Simulation summary

BSE on r2SCAN run on SiSF₈ (#146) finished: S K-edge linear dichroism = 2.10 Mb, energy of the first S K-edge peak below the conduction band minimum (BSE) = 7.9 eV